| compound | space group | theory | remark | electron band mass [m₀] |
|---|---|---|---|---|
| tetragonal Sr$_{2}$HoNbO$_{6}$ | I4/m, No. 87 | HSE06 with spin-orbit coupling where it matters, over all directions | without spin-orbit coupling | 0.89 |
| orthorhombic Ga$_{5}$As$_{3}$Se$_{3}$ | Pmm2, No. 25 | HSE06 with spin-orbit coupling where it matters, over all directions | - | 0.12 |